First-principles data

1. SiC2N4 (Pn-3m): DFT-LDA median optical excitation energy 6.012 eV
2. ScPtAgZn (110) (F-43m), 6.8 Å thick: r2SCAN meta-GGA surface energy γ 1.19 J m-2
3. platinum ditelluride (P-3m1): DFT-LDA DOS within ~0.4 eV of EF 0.402 states/eV per atom
4. La4Ag2O (I4/mmm): GGA-PBEsol incompressibility 65 GPa
5. Sc5GaN6 (010) (C2/m), 9.4 Å thick: MACE-MPA-0 (machine-learned potential) surface energy γ 2.35 J m-2
6. HZn2BO4 (P21), neutral boron-site vacancy, 32-atom simulation cell, with respect to the elemental phases: SevenNet-l3i5 (machine-learned potential) defect formation enthalpy ΔHf 9.69 eV
7. Hf6PdIn2 (P-62m), neutral In-on-Hf antisite (13-fold site), 27-atom cell: GGA-PBEsol DOS within ~0.4 eV of EF 0.838 states/eV per atom
8. LiRuO3 (Pnma), (001) surface, 5.0 Å film: r2SCAN meta-GGA calculated band gap Eg 0.00 eV
9. Y4Sb3Te (Cmmm): PET-OMat-S (machine-learned potential) Voigt–Reuss–Hill shear modulus 33.20 GPa, VRH Young's modulus 84.03 GPa, maximum zone-centre phonon frequency ω_max of the modelled cell 167.2 cm^-1, VRH Poisson's ratio 0.266, longitudinal acoustic velocity (polycrystalline average) 4.194 km s⁻¹, polycrystalline transverse sound velocity 2.370 km s⁻¹
10. Zr2CoNiSi2 (Pmc21): PET-OMat-S (machine-learned potential) incompressibility 155 GPa
11. W3Mo (I4/mmm): GGA-PBEsol DOS within ~0.2 eV of EF 0.501 states/eV per atom
12. PbCd7S8 (Amm2): GGA-PBEsol enthalpy of formation -0.58 eV per atom